the initial complex formed between RhCl(CO)2 and CH3OH in the gas phase before the oxidative-addition step that yields RhH(CH3O)Cl(CO)2 (2S+1 = 1) was studied in ωB97M-V//ωB97X-D3(BJ) (remark: not checked against measurements), where its enthalpy relative to the separated reactants at 298 K equals -118.3 kJ mol⁻¹. CF adsorbed on the amorphous SiO2 surface carrying 4.1 OH per square nanometre (not dissociated, surface concentration 0.69E14 cm-2) was studied in RPBE-D3//r2SCAN+rVV10 (remark: the same calculation in r2SCAN+rVV10 missed its lab check; one small patch, and a learned potential made the glass; the surface is metastable, as it has a lower form; at best metastable, as a reacted form is lower in r2SCAN+rVV10), where its adsorption energy (negative if bound) equals -0.37 eV. Within RPBE, the Σ27 (115)[1-10] symmetric tilt grain boundary in rock-salt HfN (remark: not checked against measurements) is found to have an interfacial energy of the grain boundary of 1.593 J m-2. InAs (F-43m) with Ge on 3.7% of the As sites (6.6×10²⁰ cm⁻³) (periodic array of neutral dopants, at the undoped r2SCAN+rVV10 lattice, no spin-orbit coupling) was studied in TASK on r2SCAN geometries (remark: not checked against measurements), where its free-hole count per dopant equals 1. A Cl atom (in Cl3Hf; bonded to Hf) of the adsorbed product of the step HfCl4 → HfCl3* + Cl* on uncovered (110) face of molybdenum (adsorption density 0.89 nm⁻²) was studied in r2SCAN ΔSCF on r2SCAN+rVV10 geometries (remark: its lab check passed, but had no case like this; the product may have lower forms; a charge-transfer final state, so the main line may lie higher), where its Fermi-referenced Cl 2p3/2 XPS binding energy calibrated to a single measured peak equals 198.83 eV. Within HSE06 hybrid DFT, interstitial Pt in beta-Si3N4 (P63/m) (in its lowest form at each charge) (remark: not checked against measurements) is found to have a change in defect formation energy at -1.5% volumetric strain under hydrostatic deformation, charge state 0 of 85 meV, a change in defect formation energy at +1.5% volumetric strain under hydrostatic deformation, charge state 0 of -80 meV, a strain-induced shift in formation energy under -2% in-plane biaxial strain on (001), charge state q = 0 of 136 meV, a strain-induced shift in formation energy under +2% in-plane biaxial strain on (001), charge state q = 0 of -88 meV, a strain-induced shift in formation energy for the lowest-energy defect orientation, uniaxial stress along [100], -1% strain, q = 0 of 16 meV and a strain-induced shift in formation energy for the lowest-energy defect orientation, uniaxial stress along [100], +1% strain, q = 0 of -16 meV. Si-doped monoclinic Hf0.5Zr0.5O2 (P21/c) with 6.25% of cation sites substituted (lattice-matched to the polar phase's (001) plane under 0% biaxial strain, own minimum-energy orientation, cation disorder from a single Hf15Zr15Si2O64 SQS) was studied in r2SCAN+rVV10 (remark: the monoclinic phase is strongly distorted), where its effective coordination number of Si equals 4.6, its average bond length of Si equals 1.734 Å, its effective coordination number of Hf equals 6.5, its average bond length of Hf equals 2.110 Å, its effective coordination number of Zr equals 6.5 and its average bond length of Zr equals 2.120 Å. gaseous SnClBr (name: bromochlorotin) was studied in ωB97X-D3(BJ), where its Hirshfeld charge of the tin atom equals 0.46 e, its Hirshfeld charge of the chlorine atom equals -0.24 e and its Hirshfeld charge of the bromine atom equals -0.21 e.